First-principles data

compound  case  method  remark  lower limit of log10 of the uptake-rate ratio W(110)/Si3N4 at 250 °C  lower limit of log10 of the uptake-rate ratio W(110)/Si3N4 at 350 °C  upper limit of the log10 uptake-rate ratio W(110)/Si3N4 at 250 °C  upper limit of the log10 uptake-rate ratio W(110)/Si3N4 at 350 °C
W(110) (bare) against a-Si3N4 terminated by NH2 at 4.3 per nm² and NH at 4.3 per nm²  initial uptake of Mo(CO)6 after the inhibitor 1,2,4-triazole (100 Pa; a full layer wherever it stays), precursor partial pressure 10 Pa  transition-state theory on rev-vdW-DF2//r2SCAN+rVV10 (no better than guessing on published processes)  this method missed its lab check on sticking probabilities; first steps on ideal surfaces, not a film's selectivity; one patch of a glass that a learned potential made; the limits are for a further step that takes 1 s or no time; the slab has a lower form; this approach missed its lab check on selectivity; uptake on W(110) may be too high  8.9  7.9  11.3  9.3